First-principles data

Formula & Symmetry & Method & Density of states within about 0.2 eV of the Fermi level [states/eV per atom] \\
\hline
Ni2ZrSrSb2 & R3m & PBEsol & 0.203 \\